DFT results

Crystal  Symmetry  System  Functional  Result
Sn3Te2S4  -  sheet  TPSS  conduction band minimum below the vacuum level 5.15 eV
HfNi2B2  I4/mmm  neutral Ni vacancy, 25-atom cell  r2SCAN+rVV10  density of electronic states g(E) within roughly 0.4 eV on either side of the Fermi level 0.509 states/eV per atom
Hf5Si3  P63/mcm  Au substituting for Hf (8-fold site), 1 in 20  TASK  density of electronic states g(E) within roughly 0.4 eV on either side of the Fermi level 0.439 states/eV per atom
BiK4O12Ta3  Im-3m  neutral Ta-site vacancy (VTa), periodic cell with 40 atoms  HISS  total magnetic moment per cell 5 μB